r²SCAN gives a (3 3 1)-oriented Ir2FeGa surface (Fm-3m) an electron work function of 4.83 eV.
r²SCAN gives the (001) surface of Ca4ScAsS4 (P4/nmm) an electron work function of 2.99 eV.
GGA-PBEsol gives a (2 1 2)-oriented Fe7Co3Al10 surface (P2/m) an electron work function of 4.73 eV.
r²SCAN gives a (5 1 1)-oriented Nb6BiSb surface (Fmmm) an electron work function of 4.04 eV.
r²SCAN predicts that a (0 0 1)-oriented LiVTe2 surface (C2/m) has an electron work function of 3.27 eV.
r2SCAN+rVV10 predicts that the (11-22) surface of Mo2Mn3Si (P63/mmc) has an electron work function of 4.22 eV.
r²SCAN gives a (10-10)-oriented TiP-type HfAs surface an electron work function of 4.08 eV.
r2SCAN+rVV10 gives a (11-20)-oriented InSn3Sb surface (R3m) an electron work function of 4.42 eV.
r2SCAN+rVV10 predicts that a (0 0 1)-oriented LiGeTe2 surface (P2/m) has an electron work function of 4.15 eV.
r²SCAN gives the (01-18) surface of Li2Sc3AsS4 (R-3m) an electron work function of 4.72 eV.
r²SCAN gives a (4 0 1)-oriented Be3SiB2 surface (Pnma) an electron work function of 4.24 eV.
r²SCAN gives a (3 1 1)-oriented CeMnFeB6 surface (Pbam) an electron work function of 3.74 eV.
r²SCAN predicts that the (10-12) surface of Ta2NbMn3 (P-3m1) (no spin) has an electron work function of 4.67 eV.
r²SCAN gives a (1 1 1)-oriented MnGa surface (Pmma) an electron work function of 4.40 eV.
r²SCAN gives a (2 1 0)-oriented YPtSn surface (Pnma) an electron work function of 3.66 eV.
r²SCAN predicts that a (21-30)-oriented lambda-WFe2 surface has an electron work function of 4.28 eV.
r²SCAN gives a (1 1 0)-oriented Fe3Si surface (Pm-3n) an electron work function of 4.53 eV.
r²SCAN gives a (1 1 2)-oriented Mn2CuGa surface (I4/mmm) an electron work function of 4.47 eV.
r²SCAN predicts that a (11-20)-oriented Mn3Cu4Si surface (P-6m2) has an electron work function of 3.86 eV.
r²SCAN gives a (0 0 1)-oriented Mn5B3 surface (I4/mcm) an electron work function of 4.60 eV.
r²SCAN gives a (1 1 0)-oriented HfSb surface (P213) an electron work function of 4.54 eV.
r²SCAN predicts that a (1 0 1)-oriented FePtSi surface (Pnma) has an electron work function of 4.77 eV.
r²SCAN gives a (3 1 1)-oriented Sc2Ir5SnB2 surface (P4/mbm) an electron work function of 4.59 eV.
r²SCAN predicts that a (0 0 1)-oriented Ta3BC2 surface (Pmmn) has an electron work function of 3.35 eV.